Relaxed structures from a DFT study of an ordered monolayer of the phosphonic acid C8H19O3P (R-PO(OH)2 → RPO3H* + H*, R = octyl, H* on a surface anion) on bare GaN(10-10)

They can include metastable forms, forms that only their symmetry keeps from distorting, and reference structures, such as a clean host or a free molecule. Many lattices were held, and may come from another functional. Learned potentials proposed many of the starting structures, and made any amorphous part.

A slab (16 C, 24 Ga, 38 H, 24 N, 6 O and 2 P atoms), relaxed in rev-vdW-DF2 with the first 24 atoms held:
110
Lattice="-8.053 1.5158 0 -0.3234 -6.0632 0 0 0 42" pbc="T T F"
N -2.652 -5.104 1
N -7.912 -2.072 1
N -5.12 -0.557 1
Ga -7.057 -3.647 1.248
Ga -4.265 -2.131 1.248
Ga -1.473 -0.616 1.248
Ga -1.551 -3.802 1.797
Ga -6.812 -0.77 1.797
Ga -4.02 0.746 1.797
N -5.271 -3.609 1.881
N -2.479 -2.093 1.881
N -7.74 0.939 1.881
N -1.259 -4.341 3.729
N -6.519 -1.309 3.729
N -3.727 0.207 3.729
Ga -0.334 -6.043 3.779
Ga -5.595 -3.012 3.779
Ga -2.803 -1.496 3.779
Ga -2.953 -4.549 4.622
N -6.677 -4.348 4.649
N -3.885 -2.832 4.649
Ga -8.214 -1.517 4.622
N -1.093 -1.316 4.649
Ga -5.422 -0.001 4.622
N -2.659 -5.098 6.485
Ga -6.985 -3.785 6.509
Ga -4.189 -2.262 6.514
N -7.912 -2.066 6.487
Ga -1.403 -0.749 6.51
N -5.12 -0.547 6.503
Ga -4.344 -5.301 7.439
Ga -1.562 -3.784 7.406
N -5.282 -3.585 7.432
Ga -6.819 -0.758 7.43
N -7.755 0.957 7.432
N -2.493 -2.059 7.457
N -1.268 -4.354 9.233
Ga -0.338 -6.059 9.277
Ga -5.602 -3.025 9.275
Ga -2.798 -1.486 9.314
N -6.518 -1.317 9.289
N -3.705 0.224 9.313
N -6.673 -4.384 10.132
Ga -2.949 -4.501 10.212
N -3.902 -2.823 10.162
Ga -8.215 -1.556 10.188
N -1.074 -1.354 10.194
Ga -5.41 -0.013 10.23
H -6.753 -4.076 11.121
H -4.107 -2.575 11.147
H -1.121 -1.032 11.185
O -8.029 -2.334 11.865
O -5.05 -0.675 11.935
O -2.442 -4.572 11.997
O -5.309 -4.293 12.636
P -1.033 -4.698 12.668
O -0.329 -0.105 12.747
P -5.13 0.362 13.145
H -7.262 0.634 13.491
H -2.934 -0.256 13.795
O -6.493 0.101 13.909
H -1.222 -2.795 14.011
C -1.143 -3.869 14.259
C -3.883 -0.141 14.347
H -4.237 -2.281 14.549
H -7.071 -2.762 14.551
H -2.086 -4.165 14.746
H -4.088 -5.323 15.006
C -7.983 -2.636 15.164
C -4.176 -1.385 15.196
H -0.05 -0.195 15.45
H -5.163 -1.28 15.679
H -7.797 -1.745 15.789
H -2.103 -1.651 15.779
C -8.188 -3.855 16.063
H -6.089 -4.311 16.277
C -3.093 -1.563 16.266
H -3.417 -3.682 16.596
H -1.016 -5.201 16.712
C -6.969 -4.154 16.93
H -3.039 -0.639 16.877
C -3.309 -2.756 17.196
H -6.989 -0.204 17.204
H -6.737 -3.265 17.55
H -1.214 -3.05 17.644
H -4.267 -2.638 17.737
C -6.836 0.694 17.835
C -2.166 -2.934 18.196
H -4.734 0.327 18.203
H -7.766 0.815 18.422
H -2.499 -5.044 18.552
H -2.053 -2.005 18.789
C -5.667 0.451 18.788
C -2.346 -4.12 19.145
H -6.032 -1.66 19.057
H -5.836 -4.712 19.416
H -0.236 -4.429 19.483
H -3.271 -3.985 19.737
C -5.869 -0.767 19.69
C -1.157 -4.318 20.086
H -3.759 -1.168 20.077
H -6.799 -0.635 20.272
H -1.108 -0.392 20.431
C -4.697 -1.018 20.637
H -1.016 -3.402 20.689
C -1.312 -5.525 21.011
H -4.862 -1.911 21.261
H -4.543 -0.16 21.312
H -0.433 -5.65 21.664
H -2.2 -5.422 21.655

A slab (16 C, 24 Ga, 38 H, 24 N, 6 O and 2 P atoms), relaxed in rev-vdW-DF2 with the first 24 atoms held:
110
Lattice="8.3763 4.5474 0 -2.4687 4.5474 0 0 0 42" pbc="T T F"
N 0.464 2.475 1
N 3.256 3.991 1
N 6.048 5.507 1
Ga 1.319 0.9 1.248
Ga 4.111 2.416 1.248
Ga 6.903 3.932 1.248
Ga -1.228 2.262 1.797
Ga 1.564 3.777 1.797
Ga 4.356 5.293 1.797
N -2.155 3.97 1.881
N 0.637 5.486 1.881
N 3.429 7.002 1.881
N -0.935 1.723 3.729
N 1.857 3.239 3.729
N 4.649 4.754 3.729
Ga -0.011 0.02 3.779
Ga 2.781 1.536 3.779
Ga 5.573 3.052 3.779
Ga 0.163 3.03 4.622
Ga 2.955 4.546 4.622
N -0.769 4.747 4.649
Ga 5.747 6.062 4.622
N 2.023 6.263 4.649
N 4.815 7.778 4.649
Ga 1.385 0.762 6.508
Ga 4.19 2.284 6.507
N 0.452 2.475 6.485
Ga 6.976 3.798 6.516
N 3.263 4.001 6.489
N 6.045 5.516 6.505
Ga -1.233 2.281 7.441
Ga 1.556 3.787 7.398
Ga 4.349 5.308 7.439
N 0.628 5.504 7.406
N 3.416 7.029 7.453
N 6.201 8.545 7.455
Ga 2.786 1.518 9.248
N 1.861 3.219 9.225
Ga -0.012 0.026 9.309
N -0.928 1.733 9.308
Ga 5.57 3.045 9.305
N 4.65 4.752 9.309
N -0.763 4.728 10.133
N 2.03 6.234 10.143
Ga 0.19 3.051 10.212
Ga 2.931 4.525 10.19
Ga 5.749 6.07 10.216
N 4.819 7.768 10.192
H -0.736 5.076 11.126
H 1.786 6.436 11.134
H 4.628 8.032 11.176
O 2.994 3.917 11.929
O 6.218 5.514 11.932
O 0.618 2.892 12.02
O 0.195 5.974 12.364
P 2.09 2.805 12.596
O 4.218 6.706 13.049
P 5.462 5.885 13.266
H 5.714 3.701 13.622
H -1.368 3.078 13.71
O 5.207 4.481 13.986
H 2.416 5.326 14.092
C 2.089 3.202 14.35
C 6.629 6.779 14.314
H 7.496 6.123 14.514
H 3.1 2.882 14.657
H 0.805 4.921 14.683
H 1.378 2.513 14.844
C 1.87 4.657 14.777
H 5.018 7.767 15.372
H -1.223 4.551 15.622
C 5.985 7.288 15.611
H 2.671 7.009 16.018
H 3.443 4.606 16.247
C 2.37 4.874 16.208
C -1.509 3.756 16.339
H 5.75 6.435 16.277
H 3.585 2.012 16.731
H -0.56 3.279 16.656
C 2.191 6.302 16.722
H 1.854 4.173 16.896
H 7.678 4.824 17.22
H 1.368 1.707 17.424
C -2.196 4.398 17.544
H 5.47 4.112 18.004
H 3.849 6.286 18.113
C 2.765 6.51 18.124
C 1.112 0.951 18.192
H 5.935 8.169 18.295
H -0.39 5.077 18.532
C 5.006 3.367 18.68
H 3.923 3.589 18.677
H 2.313 5.772 18.816
H -0.549 2.066 19.012
H 1.514 3.497 19.194
C 0.416 1.647 19.361
C 1.254 2.765 19.982
H 5.686 5.737 20.011
H 0.158 0.902 20.139
C 5.555 3.561 20.094
H 4.177 7.925 20.093
H 2.216 2.346 20.335
C 5.266 4.951 20.66
H 4.181 5.13 20.731
H 5.12 2.792 20.761
H -0.411 3.914 20.799
C 0.546 3.479 21.132
H 1.161 4.295 21.544
H 5.697 5.082 21.665
H 0.322 2.779 21.954

A slab (16 C, 24 Ga, 38 H, 24 N, 6 O and 2 P atoms), relaxed in rev-vdW-DF2 with the first 24 atoms held:
110
Lattice="-8.053 1.5158 0 -0.3234 -6.0632 0 0 0 42" pbc="T T F"
N -2.652 -5.104 1
N -7.912 -2.072 1
N -5.12 -0.557 1
Ga -7.057 -3.647 1.248
Ga -4.265 -2.131 1.248
Ga -1.473 -0.616 1.248
Ga -1.551 -3.802 1.797
Ga -6.812 -0.77 1.797
Ga -4.02 0.746 1.797
N -5.271 -3.609 1.881
N -2.479 -2.093 1.881
N -7.74 0.939 1.881
N -1.259 -4.341 3.729
N -6.519 -1.309 3.729
N -3.727 0.207 3.729
Ga -0.334 -6.043 3.779
Ga -5.595 -3.012 3.779
Ga -2.803 -1.496 3.779
Ga -2.953 -4.549 4.622
N -6.677 -4.348 4.649
N -3.885 -2.832 4.649
Ga -8.214 -1.517 4.622
N -1.093 -1.316 4.649
Ga -5.422 -0.001 4.622
N -2.651 -5.099 6.492
Ga -6.984 -3.781 6.514
Ga -4.197 -2.266 6.506
N -7.913 -2.063 6.506
Ga -1.396 -0.752 6.509
N -5.128 -0.551 6.489
Ga -4.357 -5.299 7.41
Ga -1.558 -3.792 7.432
N -5.286 -3.578 7.442
N -2.491 -2.078 7.417
Ga -6.813 -0.751 7.442
N -7.753 0.966 7.444
N -3.732 0.191 9.242
Ga -0.323 -6.043 9.297
N -1.258 -4.343 9.313
Ga -5.599 -3.022 9.303
Ga -2.808 -1.511 9.253
N -6.504 -1.306 9.312
N -3.874 -2.859 10.145
N -1.098 -1.32 10.121
Ga -2.978 -4.566 10.18
N -6.672 -4.365 10.166
Ga -0.164 -3.009 10.201
Ga -5.407 0.018 10.226
H -3.892 -2.541 11.139
H -1.327 -1.14 11.119
H -6.787 -4.104 11.198
O -2.938 -5.141 11.966
O -8.002 -1.596 12.021
O -4.929 -0.213 12.019
O -2.822 -1.59 12.429
P -3.485 -0.254 12.635
O -6.858 -3.756 12.793
H -1.782 -4.69 13.069
P -7.722 -2.592 13.193
O -1.084 -4.545 13.774
H -3.463 -3.725 14.181
H -0.103 -1.312 14.207
H -6.074 -1.241 14.156
C -3.54 0.203 14.379
H -5.157 -4.12 14.477
C -7.035 -1.626 14.533
C -4.125 -4.395 14.756
H -2.548 -0.112 14.754
H -4.271 -0.469 14.861
C -7.921 -0.483 15.04
H -6.812 -2.34 15.347
H -0.828 -2.411 15.4
H -6.299 0.743 15.749
H -0.708 -5.515 16.033
H -3.105 -2.169 16.23
C -7.217 0.283 16.16
C -3.88 -4.189 16.257
H -4.865 -2.259 16.35
H -2.89 -4.608 16.519
C -3.93 -2.73 16.71
H -4.618 -4.778 16.834
C -0.016 -0.146 16.811
H -6.883 -0.431 16.939
H -0.915 -0.604 17.269
H -6.708 -3.48 17.404
H -0.737 -3.616 17.762
C -7.615 -3.913 17.871
C -3.852 -2.57 18.229
H -4.823 -0.637 18.27
H -3.062 -0.55 18.301
C -0.358 -4.31 18.539
H -7.246 -4.614 18.646
H -2.92 -3.033 18.602
H -4.679 -3.142 18.693
C -3.924 -1.118 18.703
H -1.253 -4.737 19.032
H -6.699 -1.59 19.049
H -0.703 -1.684 19.497
C -7.585 -2.009 19.558
C -0.308 -2.399 20.239
C -3.963 -0.975 20.225
H -3.621 -4.959 20.316
H -7.195 -2.708 20.323
H -5.063 0.909 20.296
H -4.794 -1.586 20.624
H -3.039 -1.399 20.655
C -4.125 0.474 20.683
H -1.166 -2.797 20.806
H -7.726 -0.32 20.942
H -4.148 0.555 21.782

A slab (16 C, 24 Ga, 38 H, 24 N, 6 O and 2 P atoms), relaxed in rev-vdW-DF2 with the first 24 atoms held:
110
Lattice="-8.053 1.5158 0 -0.3234 -6.0632 0 0 0 42" pbc="T T F"
N -2.652 -5.104 1
N -7.912 -2.072 1
N -5.12 -0.557 1
Ga -7.057 -3.647 1.248
Ga -4.265 -2.131 1.248
Ga -1.473 -0.616 1.248
Ga -1.551 -3.802 1.797
Ga -6.812 -0.77 1.797
Ga -4.02 0.746 1.797
N -5.271 -3.609 1.881
N -2.479 -2.093 1.881
N -7.74 0.939 1.881
N -1.259 -4.341 3.729
N -6.519 -1.309 3.729
N -3.727 0.207 3.729
Ga -0.334 -6.043 3.779
Ga -5.595 -3.012 3.779
Ga -2.803 -1.496 3.779
Ga -2.953 -4.549 4.622
N -6.677 -4.348 4.649
N -3.885 -2.832 4.649
Ga -8.214 -1.517 4.622
N -1.093 -1.316 4.649
Ga -5.422 -0.001 4.622
N -2.657 -5.099 6.489
Ga -6.984 -3.781 6.512
Ga -4.196 -2.266 6.508
N -7.92 -2.068 6.489
Ga -1.399 -0.747 6.508
N -5.118 -0.546 6.499
Ga -1.571 -3.788 7.428
N -5.279 -3.594 7.442
N -2.495 -2.065 7.424
Ga -6.822 -0.755 7.411
N -7.752 0.967 7.444
Ga -4.009 0.755 7.453
Ga -0.363 -6.011 9.281
N -1.302 -4.329 9.274
Ga -5.57 -3.03 9.285
Ga -2.803 -1.517 9.27
N -6.517 -1.332 9.257
N -3.712 0.195 9.319
Ga -0.166 -3.029 10.143
N -1.081 -1.332 10.131
N -6.68 -4.369 10.17
N -3.857 -2.86 10.173
Ga -5.438 -0.024 10.196
Ga -2.988 -4.596 10.427
H -6.796 -4.062 11.147
H -4.046 -2.497 11.122
H -1.281 -1.048 11.105
O -1.651 -5.052 11.838
O -5.337 -0.804 11.916
O -7.919 -1.796 12.005
O -4.188 -4.884 12.078
O -2.917 -1.205 12.542
P -4.088 -0.228 12.686
P -0.911 -4.129 12.812
H -2.322 -2.37 13.185
H -7.534 -4.38 13.441
O -1.838 -3.188 13.649
C -8.142 -3.659 14.022
H -1.533 -0.32 14.292
C -4.522 -0.091 14.434
H -5.383 0.59 14.538
H -7.441 -3.039 14.606
H -5.742 -1.863 14.583
H -4.017 -2.18 14.734
C -1.083 -5.92 14.926
H -3.664 0.392 14.937
C -4.811 -1.473 15.034
H -7.669 -0.163 15.098
H -1.592 -5.188 15.58
C -0.106 -0.95 15.773
H -1.898 -2.125 16.006
H -7.357 1 16.402
C -4.921 -1.488 16.558
H -4.323 -3.558 16.715
H -6.07 -3.319 16.651
C -1.118 -1.685 16.654
H -7.99 -1.967 16.844
H -5.742 -0.829 16.892
H -3.995 -1.07 16.996
C -5.139 -2.906 17.087
H -1.626 -0.955 17.314
C -0.492 -2.789 17.506
H -2.257 -4.032 17.658
H -7.788 -0.83 18.184
C -1.499 -3.589 18.333
H -8.321 -3.839 18.475
H -6.323 -4.862 18.633
C -5.216 -3.003 18.608
H -4.575 -5.063 18.754
H -2.05 -2.906 19.008
H -6.041 -2.365 18.976
C -5.416 -4.434 19.104
H -4.292 -2.585 19.052
C -0.84 -4.698 19.157
H -2.228 0.017 19.318
H -8.149 -2.728 19.836
C -1.821 -5.54 19.971
C -5.542 -4.55 20.623
H -6.303 -0.38 20.64
H -0.974 -0.254 20.551
H -2.389 -4.916 20.681
H -4.543 -0.554 20.805
H -6.394 -3.933 20.964
H -4.643 -4.113 21.096
C -5.404 0.072 21.094
H -5.513 0.01 22.188

A slab (8 C, 16 Ga, 19 H, 16 N, 3 O and 1 P atoms), relaxed in rev-vdW-DF2 with the first 16 atoms held:
63
Lattice="5.5842 3.0316 0 -2.4687 4.5474 0 0 0 42" pbc="T T F"
N 0.464 2.475 1
N 3.256 3.991 1
Ga 1.319 0.9 1.248
Ga 4.111 2.416 1.248
Ga -1.228 2.262 1.797
Ga 1.564 3.777 1.797
N -2.155 3.97 1.881
N 0.637 5.486 1.881
N -0.935 1.723 3.729
N 1.857 3.239 3.729
Ga -0.011 0.02 3.779
Ga 2.781 1.536 3.779
Ga 0.163 3.03 4.622
Ga 2.955 4.546 4.622
N -0.769 4.747 4.649
N 2.023 6.263 4.649
Ga 1.384 0.761 6.511
Ga 4.192 2.285 6.511
N 0.449 2.474 6.491
N 3.265 4.002 6.492
Ga 1.558 3.787 7.396
N 0.627 5.504 7.413
Ga -1.235 2.277 7.451
N -2.17 3.998 7.468
N 1.863 3.224 9.223
Ga -0.009 0.019 9.33
Ga 2.788 1.522 9.251
N -0.935 1.724 9.331
Ga 0.194 3.041 10.207
Ga 2.926 4.528 10.198
N -0.749 4.732 10.166
N 2.023 6.24 10.162
H -0.768 5.06 11.155
H 1.759 6.426 11.154
O 0.662 2.699 11.961
O 2.938 3.968 11.956
P 2.091 2.817 12.639
O 0.354 6.047 12.563
H 0.948 4.187 14.157
C 1.743 3.434 14.295
H 4.635 2.838 14.419
H 3.318 4.909 14.431
H 1.324 2.586 14.866
C 2.939 4.057 15.023
C 4.092 3.104 15.345
H 3.692 2.152 15.746
H -1.196 4.249 15.7
H -0.237 1.701 16.003
H 2.562 4.488 15.968
C 5.051 3.728 16.36
C -1.751 4.418 16.645
H 3.538 6.446 17.006
H 0.882 3.854 17.143
H 2.021 1.485 17.27
H 4.504 3.902 17.309
C -0.821 5.07 17.671
C 0.365 4.188 18.06
H -0.01 3.268 18.544
H 1.764 5.801 18.506
H 1.07 0.779 18.581
C 1.359 4.892 18.982
H 2.21 4.24 19.238
H 0.877 5.2 19.925

A slab (8 C, 16 Ga, 19 H, 16 N, 3 O and 1 P atoms), relaxed in rev-vdW-DF2 with the first 16 atoms held:
63
Lattice="0.3234 6.0632 0 -5.2608 3.0316 0 0 0 42" pbc="T T F"
N -4.797 5.507 1
N -2.005 7.022 1
Ga -3.942 3.932 1.248
Ga -1.15 5.448 1.248
Ga -1.228 2.262 1.797
Ga -3.697 6.809 1.797
N -2.155 3.97 1.881
N -4.624 8.518 1.881
N -0.935 1.723 3.729
N -3.404 6.27 3.729
Ga -0.011 0.02 3.779
Ga -2.48 4.567 3.779
N -3.561 3.231 4.649
N -0.769 4.747 4.649
Ga -5.098 6.062 4.622
Ga -2.306 7.578 4.622
Ga -3.867 3.797 6.511
Ga -1.079 5.312 6.511
N -4.796 5.514 6.49
N -2.013 7.026 6.493
Ga -1.238 2.283 7.408
Ga -3.701 6.814 7.44
N -4.632 8.531 7.425
N -2.174 4.003 7.455
N -0.927 1.714 9.231
Ga -0.004 0.008 9.261
Ga -2.479 4.564 9.32
N -3.406 6.265 9.324
Ga -2.605 1.522 10.196
Ga 0.14 3.016 10.211
N -3.558 3.206 10.162
N -0.753 4.733 10.161
H -3.816 3.391 11.156
H -0.784 5.048 11.153
O -1.802 7.238 11.943
O 0.119 2.471 11.98
O -5.209 3.013 12.543
P -0.702 1.283 12.63
H -2.347 3.439 13.533
C -1.103 1.822 14.297
H -0.829 3.977 14.276
C -1.658 3.253 14.379
H -1.856 1.097 14.652
H -0.208 1.7 14.929
H -3.318 5.344 15.044
H -3.342 2.853 15.659
C -2.426 3.475 15.683
C -2.807 4.932 15.938
H -1.885 5.53 16.061
H -1.827 3.104 16.538
H -4.617 6.969 16.558
H -4.607 4.493 17.056
C -3.694 5.109 17.171
C -4.093 6.558 17.444
H -3.182 7.174 17.57
H -3.169 4.701 18.057
H -0.668 5.558 18.068
H -0.627 3.061 18.558
C -4.984 6.719 18.678
C -0.129 5.139 18.934
H -4.506 8.804 19.109
H -4.452 6.32 19.561
H -0.787 5.229 19.813

A slab (8 C, 16 Ga, 19 H, 16 N, 3 O and 1 P atoms), relaxed in rev-vdW-DF2 with the first 16 atoms held:
63
Lattice="5.5842 3.0316 0 -2.4687 4.5474 0 0 0 42" pbc="T T F"
N 0.464 2.475 1
N 3.256 3.991 1
Ga 1.319 0.9 1.248
Ga 4.111 2.416 1.248
Ga -1.228 2.262 1.797
Ga 1.564 3.777 1.797
N -2.155 3.97 1.881
N 0.637 5.486 1.881
N -0.935 1.723 3.729
N 1.857 3.239 3.729
Ga -0.011 0.02 3.779
Ga 2.781 1.536 3.779
Ga 0.163 3.03 4.622
Ga 2.955 4.546 4.622
N -0.769 4.747 4.649
N 2.023 6.263 4.649
Ga 1.4 0.769 6.511
Ga 4.177 2.277 6.512
N 0.473 2.486 6.489
N 3.241 3.99 6.492
Ga -1.231 2.273 7.394
N -2.165 3.989 7.413
Ga 1.554 3.791 7.451
N 0.621 5.514 7.469
N -0.923 1.711 9.22
Ga -0.002 0.008 9.252
Ga 2.781 1.534 9.332
N 1.852 3.236 9.33
Ga 0.134 3.009 10.214
Ga 2.985 4.558 10.186
N -0.769 4.722 10.17
N 2.044 6.249 10.162
H -1.033 4.916 11.16
H 2.024 6.57 11.153
O 3.458 4.2 11.927
O 0.146 2.44 11.975
P 4.866 4.322 12.646
O -2.451 4.521 12.589
H -1.426 2.963 14.107
H 2.481 4.012 14.202
C 4.44 4.941 14.284
H -0.235 1.897 14.909
C 3.282 4.177 14.946
H 1.844 6.814 14.914
H 2.059 1.493 15.11
C 3.673 2.85 15.6
H 2.848 4.834 15.718
C 2.452 2.013 16.006
H 1.643 2.687 16.348
H 4.29 3.062 16.494
H -1.193 4.067 16.518
H 1.143 4.925 16.822
C 0.274 5.543 17.11
C -0.898 4.618 17.433
H 0.688 0.674 17.723
H 3.543 5.128 17.977
H 0.58 6.085 18.026
H 0.303 3.022 18.261
C -0.584 3.618 18.549
C 3.834 5.714 18.865
H 2.946 6.284 19.187
H -0.292 4.173 19.46
H 4.086 5.004 19.668

A slab (16 C, 40 Ga, 38 H, 40 N, 6 O and 2 P atoms), relaxed in rev-vdW-DF2 with the first 40 atoms held:
142
Lattice="-13.6372 -1.5158 0 -0.3234 -6.0632 0 0 0 42" pbc="T T F"
N -5.444 -6.62 1
N -13.497 -5.104 1
N -2.652 -5.104 1
N -10.705 -3.588 1
N -7.912 -2.072 1
Ga -12.642 -6.679 1.248
Ga -9.85 -5.163 1.248
Ga -7.057 -3.647 1.248
Ga -4.265 -2.131 1.248
Ga -1.473 -0.616 1.248
Ga -4.343 -5.317 1.797
Ga -12.396 -3.802 1.797
Ga -1.551 -3.802 1.797
Ga -9.604 -2.286 1.797
Ga -6.812 -0.77 1.797
N -10.855 -6.64 1.881
N -8.063 -5.125 1.881
N -5.271 -3.609 1.881
N -13.324 -2.093 1.881
N -2.479 -2.093 1.881
N -4.051 -5.856 3.729
N -12.104 -4.341 3.729
N -1.259 -4.341 3.729
N -9.312 -2.825 3.729
N -6.519 -1.309 3.729
Ga -11.179 -6.043 3.779
Ga -0.334 -6.043 3.779
Ga -8.387 -4.527 3.779
Ga -5.595 -3.012 3.779
Ga -2.803 -1.496 3.779
N -12.261 -7.38 4.649
Ga -5.745 -6.065 4.622
N -9.469 -5.864 4.649
Ga -2.953 -4.549 4.622
N -6.677 -4.348 4.649
Ga -11.006 -3.033 4.622
Ga -0.161 -3.033 4.622
N -3.885 -2.832 4.649
Ga -8.214 -1.517 4.622
N -1.093 -1.316 4.649
Ga -12.558 -6.817 6.513
N -5.444 -6.625 6.485
Ga -9.775 -5.302 6.514
N -13.494 -5.104 6.485
N -2.659 -5.095 6.505
Ga -6.988 -3.779 6.514
N -10.695 -3.579 6.49
Ga -4.189 -2.28 6.527
N -7.927 -2.068 6.493
Ga -1.403 -0.747 6.511
Ga -7.146 -6.82 7.409
Ga -4.374 -5.309 7.415
N -8.083 -5.096 7.446
Ga -12.395 -3.785 7.396
Ga -1.552 -3.772 7.402
N -5.298 -3.594 7.441
N -13.333 -2.069 7.432
N -2.478 -2.058 7.448
N -10.862 -6.623 7.458
Ga -9.607 -2.279 7.453
N -12.095 -4.339 9.219
N -6.52 -1.304 9.228
Ga -11.174 -6.041 9.304
N -4.061 -5.89 9.309
Ga -8.377 -4.541 9.301
N -1.235 -4.372 9.29
Ga -5.57 -2.996 9.331
N -9.31 -2.834 9.341
Ga -13.632 -1.533 9.282
Ga -2.824 -1.536 9.349
Ga -3.03 -4.428 9.945
Ga -5.768 -6.087 10.223
N -9.46 -5.886 10.202
Ga -13.774 -4.558 10.169
N -6.669 -4.363 10.176
Ga -11.02 -3.057 10.229
N -3.886 -2.846 10.175
Ga -8.177 -1.52 10.226
N -11.924 -1.335 10.18
N -1.079 -1.342 10.177
H -12.467 -7.128 11.156
H -9.587 -5.575 11.183
H -6.851 -4.074 11.155
H -1.099 -1.094 11.185
O -13.252 -5.062 11.874
O -11.009 -3.809 11.941
O -7.541 -2.002 11.9
O -5.361 -0.624 11.962
P -12.423 -3.95 12.676
O -13.161 -2.642 12.723
P -6.696 -0.952 12.769
H -5.575 -3.701 12.995
O -7.809 -5.787 13.095
H -11.549 -6.644 13.286
H -4.212 -2.623 13.346
C -5.127 -3.064 13.779
H -10.164 -5.697 13.877
H -4.095 -5.675 13.892
C -11.195 -6.007 14.118
C -12.093 -4.768 14.239
C -6.111 -1.946 14.155
H -2.801 -4.562 14.376
H -9.916 -2.496 14.47
H -13.089 -5.041 14.63
H -7.012 -2.376 14.624
C -3.749 -5.025 14.719
H -11.662 -4.027 14.931
H -5.659 -1.253 14.887
C -4.792 -3.938 14.987
H -2.484 -1.617 14.994
H -5.723 -4.417 15.343
H -8.819 -1.367 15.262
C -11.202 -6.85 15.397
C -9.798 -1.867 15.376
H -12.202 -7.309 15.526
H -1.178 -0.531 15.478
H -8.767 -4.403 15.634
H -4.438 -3.295 15.817
C -2.155 -0.938 15.805
C -3.488 -5.866 15.97
H -1.247 -3.58 16.202
H -4.45 -6.292 16.318
H -11.043 -6.194 16.274
H -7.693 -3.329 16.535
C -8.682 -3.825 16.575
C -9.774 -2.754 16.622
H -7.68 -6.421 16.75
H -3.148 -5.199 16.785
H -13.6 -4 16.77
H -10.761 -3.241 16.753
C -0.969 -2.871 17.001
C -1.981 -1.733 17.102
H -2.964 -2.137 17.409
H -9.633 -2.122 17.52
C -7.599 -5.844 17.686
H -6.6 -5.378 17.702
H -9.687 -5.278 17.821
C -8.699 -4.784 17.766
H -0.9 -3.44 17.941
H -1.675 -1.039 17.908
H -7.652 -6.554 18.526
H -8.595 -4.207 18.703

A slab (16 C, 40 Ga, 38 H, 40 N, 6 O and 2 P atoms), relaxed in rev-vdW-DF2 with the first 40 atoms held:
142
Lattice="-2.1454 10.6106 0 -8.053 1.5158 0 0 0 42" pbc="T T F"
N -2.328 0.959 1
N -7.589 3.991 1
N -4.797 5.507 1
N -2.005 7.022 1
N -7.266 10.054 1
Ga -6.734 2.416 1.248
Ga -3.942 3.932 1.248
Ga -1.15 5.448 1.248
Ga -6.411 8.479 1.248
Ga -3.619 9.995 1.248
Ga -1.228 2.262 1.797
Ga -6.489 5.293 1.797
Ga -3.697 6.809 1.797
Ga -8.957 9.841 1.797
Ga -6.165 11.357 1.797
N -4.948 2.455 1.881
N -2.155 3.97 1.881
N -7.416 7.002 1.881
N -4.624 8.518 1.881
N -9.885 11.549 1.881
N -0.935 1.723 3.729
N -6.196 4.754 3.729
N -3.404 6.27 3.729
N -8.665 9.302 3.729
N -5.873 10.818 3.729
Ga -0.011 0.02 3.779
Ga -5.272 3.052 3.779
Ga -2.48 4.567 3.779
Ga -7.74 7.599 3.779
Ga -4.948 9.115 3.779
Ga -2.63 1.514 4.622
N -6.354 1.715 4.649
N -3.561 3.231 4.649
Ga -7.89 4.546 4.622
Ga -5.098 6.062 4.622
N -8.822 6.263 4.649
Ga -2.306 7.578 4.622
N -6.03 7.778 4.649
N -3.238 9.294 4.649
Ga -7.567 10.609 4.622
N -2.33 0.967 6.509
Ga -6.663 2.282 6.509
Ga -3.863 3.791 6.523
N -7.593 3.995 6.488
Ga -1.079 5.315 6.508
N -4.788 5.514 6.496
N -2.024 7.023 6.493
Ga -6.329 8.339 6.513
Ga -3.55 9.856 6.512
N -7.264 10.054 6.486
Ga -4.043 0.761 7.409
Ga -1.226 2.295 7.419
N -4.973 2.47 7.435
Ga -6.488 5.307 7.409
N -7.426 7.023 7.426
Ga -8.975 9.852 7.395
N -9.906 11.573 7.437
N -2.158 4.009 7.451
Ga -3.703 6.81 7.465
N -4.631 8.539 7.464
N -6.197 4.755 9.233
N -8.67 9.295 9.212
N -0.908 1.706 9.314
Ga -5.246 3.067 9.315
Ga -2.506 4.543 9.346
Ga -7.743 7.595 9.263
Ga -4.929 9.089 9.317
N -5.865 10.787 9.305
Ga -10.195 12.117 9.289
N -3.418 6.266 9.358
Ga -2.701 1.65 9.961
N -6.339 1.691 10.155
N -3.571 3.231 10.178
Ga -7.853 4.554 10.223
N -8.803 6.247 10.181
Ga -2.264 7.551 10.235
N -6.032 7.76 10.17
N -3.216 9.262 10.211
Ga -7.589 10.591 10.179
Ga -5.136 6.018 10.262
H -6.544 1.938 11.141
H -8.958 6.59 11.146
H -6.237 8.073 11.135
H -3.255 9.541 11.209
O -7.349 4.003 11.899
O -1.592 7.025 11.906
O -7.442 9.85 11.871
O -5.289 5.573 12.034
H -4.913 2.758 12.337
P -8.811 9.672 12.687
O -9.587 10.959 12.724
P -6.252 4.631 12.89
H -2.812 1.886 13.276
C -5.24 3.191 13.299
H -6.502 7.947 13.509
H -3.398 4.279 13.668
H -5.9 2.452 13.787
O -6.857 5.341 14.043
C -3.995 3.477 14.141
H -6.206 9.574 14.159
H -0.716 0.817 14.296
C -3.139 2.216 14.288
C -6.774 8.641 14.324
C -8.284 8.929 14.255
H -8.856 7.994 14.384
H -3.769 1.393 14.681
H -4.673 7.041 14.677
H -1.274 3.205 14.789
H -4.292 3.851 15.137
H -8.599 9.616 15.058
C -1.913 2.391 15.18
C -1.077 1.117 15.299
H -8.947 11.817 15.299
C -4.874 7.587 15.618
C -6.35 7.989 15.637
H -4.234 8.491 15.6
H -3.866 10.898 15.653
H -2.745 5.853 15.816
H -6.959 7.083 15.792
H -7.301 3.618 15.886
H -2.249 2.705 16.187
C -7.93 2.779 16.238
C -7.089 1.504 16.324
H -6.55 8.672 16.486
H -9.862 11.288 16.71
H -5.197 2.468 16.822
H -5.102 5.78 16.766
C -3.001 6.309 16.792
C -4.479 6.695 16.795
H -2.383 7.225 16.871
H -8.844 6.101 16.978
C -5.842 1.654 17.194
H -7.385 11.341 17.213
H -8.283 3.057 17.251
H -4.723 7.203 17.749
H -3.196 4.41 17.8
C -1.119 5.025 17.934
C -2.613 5.343 17.912
H -8.576 7.453 18.099
H -6.11 1.9 18.235
H -8.918 5.826 18.732
H -2.917 5.774 18.884
